At the DFT (r2SCAN) level, hexagonal Mg3NiAl3Ge2 (P-62m) shows a mean Bader basin volume (Mg) of 6.1 Å³, a mean Bader basin volume (Ni) of 30.6 Å³, a mean Bader basin volume (Al) of 10.9 Å³ and a mean Bader basin volume (Ge) of 34.8 Å³.
According to DFT (r2SCAN), tetragonal LiCu2P2 (I4/mmm) has a mean Bader basin volume (Li) of 3.9 Å³, a mean Bader basin volume (Cu) of 13.0 Å³ and a mean Bader basin volume (P) of 20.4 Å³.
At the DFT (r2SCAN) level, hexagonal Y3PdAl5 (P-62m) shows a mean Bader basin volume (Y) of 16.5 Å³, a mean Bader basin volume (Pd) of 29.9 Å³ and a mean Bader basin volume (Al) of 21.2 Å³.
At the r2SCAN+rVV10 level, C5H7ClNO4PZn (P21/c) shows a mean Bader basin volume (Cl) of 33.7 Å³.
At the r2SCAN+rVV10 level, CsUO3Br (P21/m) shows a mean Bader basin volume (Cs) of 35.8 Å³, a mean Bader basin volume (U) of 15.3 Å³, a mean Bader basin volume (O) of 16.2 Å³ and a mean Bader basin volume (Br) of 38.9 Å³.
According to DFT (r2SCAN), tetragonal La2MnRh3Sb4 (P-4m2) has a mean Bader basin volume (La) of 22.9 Å³, a mean Bader basin volume (Mn) of 14.9 Å³, a mean Bader basin volume (Rh) of 21.6 Å³ and a mean Bader basin volume (Sb) of 24.2 Å³.
According to DFT (r2SCAN), hexagonal NbNiGa (P-6m2) has a mean Bader basin volume (Nb) of 14.3 Å³, a mean Bader basin volume (Ni) of 13.9 Å³ and a mean Bader basin volume (Ga) of 14.6 Å³.
At the DFT (r2SCAN) level, TiO2-II (Pbcn) shows a mean Bader basin volume (Ti) of 6.9 Å³ and a mean Bader basin volume (O) of 11.9 Å³.
According to DFT (r2SCAN), trigonal In2SiF6 (P-3m1) has a mean Bader basin volume (In) of 26.4 Å³, a mean Bader basin volume (Si) of 2.3 Å³ and a mean Bader basin volume (F) of 14.0 Å³.
According to DFT (r2SCAN), monoclinic Pu2MnSi2 (C2/m) has a mean Bader basin volume (Pu) of 22.3 Å³, a mean Bader basin volume (Mn) of 14.6 Å³ and a mean Bader basin volume (Si) of 21.2 Å³.
At the r2SCAN+U level, NiCo3F8 (P1) shows a mean Bader basin volume (Ni) of 9.1 Å³, a mean Bader basin volume (Co) of 9.6 Å³ and a mean Bader basin volume (F) of 14.5 Å³.
According to r2SCAN+rVV10, monoclinic C16H6S6 (P21/c) has a mean Bader basin volume (C) of 10.6 Å³, a mean Bader basin volume (H) of 6.4 Å³ and a mean Bader basin volume (S) of 24.4 Å³.
At the DFT (r2SCAN) level, cubic YMgNiCu (F-43m) shows a mean Bader basin volume (Y) of 15.2 Å³, a mean Bader basin volume (Mg) of 6.4 Å³, a mean Bader basin volume (Ni) of 24.5 Å³ and a mean Bader basin volume (Cu) of 23.5 Å³.
At the r2SCAN+U level, NpPu2F11 (Ibam) shows a mean Bader basin volume (Np) of 15.4 Å³, a mean Bader basin volume (Pu) of 17.0 Å³ and a mean Bader basin volume (F) of 15.6 Å³.
At the DFT (r2SCAN) level, rhombohedral V3Mn2Ga2 (R-3m) shows a mean Bader basin volume (V) of 12.0 Å³, a mean Bader basin volume (Mn) of 13.7 Å³ and a mean Bader basin volume (Ga) of 15.7 Å³.
At the DFT (r2SCAN) level, orthorhombic BiGa2OF7 (Imm2) shows a mean Bader basin volume (Bi) of 18.5 Å³, a mean Bader basin volume (Ga) of 6.7 Å³, a mean Bader basin volume (O) of 14.9 Å³ and a mean Bader basin volume (F) of 15.4 Å³.
According to DFT (r2SCAN), monoclinic IrP3O9 (Cc) has a mean Bader basin volume (Ir) of 13.5 Å³, a mean Bader basin volume (P) of 2.8 Å³ and a mean Bader basin volume (O) of 14.9 Å³.
At the DFT (r2SCAN) level, Ba2Pt4ZnAs3 (P-4m2) shows a mean Bader basin volume (Ba) of 23.6 Å³, a mean Bader basin volume (Pt) of 22.9 Å³, a mean Bader basin volume (Zn) of 13.6 Å³ and a mean Bader basin volume (As) of 18.7 Å³.
According to r2SCAN+rVV10, Ba4RhO2 (Cmcm) has a mean Bader basin volume (Ba) of 27.7 Å³, a mean Bader basin volume (Rh) of 35.3 Å³ and a mean Bader basin volume (O) of 17.2 Å³.
According to r2SCAN+U, trigonal BiCoPdO6 (P-31c) has a mean Bader basin volume (Bi) of 13.8 Å³, a mean Bader basin volume (Co) of 6.9 Å³, a mean Bader basin volume (Pd) of 10.4 Å³ and a mean Bader basin volume (O) of 11.2 Å³.
According to DFT (r2SCAN), SrMgGa (C2/m) has a mean Bader basin volume (Sr) of 22.6 Å³, a mean Bader basin volume (Mg) of 18.1 Å³ and a mean Bader basin volume (Ga) of 43.1 Å³.
According to r2SCAN+rVV10, CsTlAgBr3 (P21/m) has a mean Bader basin volume (Cs) of 38.4 Å³, a mean Bader basin volume (Tl) of 31.7 Å³, a mean Bader basin volume (Ag) of 22.1 Å³ and a mean Bader basin volume (Br) of 38.5 Å³.
According to DFT (r2SCAN), orthorhombic Hf2ZrN (Pnna) has a mean Bader basin volume (Hf) of 20.3 Å³, a mean Bader basin volume (Zr) of 18.4 Å³ and a mean Bader basin volume (N) of 11.8 Å³.
At the DFT (r2SCAN) level, Nb2Ni2Al (Cmmm) shows a mean Bader basin volume (Nb) of 15.1 Å³, a mean Bader basin volume (Ni) of 14.4 Å³ and a mean Bader basin volume (Al) of 12.1 Å³.
According to DFT (r2SCAN), tetragonal Cr3B2 (P4/mbm) has a mean Bader basin volume (Cr) of 9.1 Å³ and a mean Bader basin volume (B) of 8.6 Å³.
According to r2SCAN+rVV10, rhombohedral K4NaCe3S8 (R-3m) has a mean Bader basin volume (K) of 21.2 Å³, a mean Bader basin volume (Na) of 9.3 Å³, a mean Bader basin volume (Ce) of 19.2 Å³ and a mean Bader basin volume (S) of 34.6 Å³.
At the DFT (r2SCAN) level, tetragonal ScRh8 (I4/mmm) shows a mean Bader basin volume (Sc) of 9.1 Å³ and a mean Bader basin volume (Rh) of 14.9 Å³.
According to r2SCAN+rVV10, PdTh2Se4 (Fdd2) has a mean Bader basin volume (Pd) of 21.2 Å³, a mean Bader basin volume (Th) of 21.1 Å³ and a mean Bader basin volume (Se) of 28.6 Å³.
At the r2SCAN+rVV10 level, monoclinic TaNiTe2 (P21/c) shows a mean Bader basin volume (Ni) of 12.4 Å³, a mean Bader basin volume (Ta) of 14.9 Å³ and a mean Bader basin volume (Te) of 31.7 Å³.
According to DFT (r2SCAN), orthorhombic Ba4PdAg3 (Pmm2) has a mean Bader basin volume (Ba) of 32.7 Å³, a mean Bader basin volume (Pd) of 36.0 Å³ and a mean Bader basin volume (Ag) of 37.2 Å³.
At the r2SCAN+rVV10 level, trigonal Ca3Cu2Zn2Bi4 (P-3m1) shows a mean Bader basin volume (Ca) of 15.0 Å³, a mean Bader basin volume (Cu) of 19.8 Å³, a mean Bader basin volume (Zn) of 18.8 Å³ and a mean Bader basin volume (Bi) of 39.5 Å³.
According to DFT (r2SCAN), CaScMgPt2 (I-4m2) has a mean Bader basin volume (Ca) of 14.8 Å³, a mean Bader basin volume (Sc) of 11.9 Å³, a mean Bader basin volume (Mg) of 6.4 Å³ and a mean Bader basin volume (Pt) of 36.9 Å³.